PBEsol on HSE06 geometries run on GaN, Ta substituting for Ga, charge +1, spin 1/2, about Cs symmetry, nucleus: Ga with 4 N at 1.93 to 1.97 Å, 3.28 Å from the atom with the most spin, mean of 2 alike finished: ⁶⁹Ga quadrupolar coupling constant CQ = 14.3 MHz, local spin population from Voronoi analysis = 0.008 electrons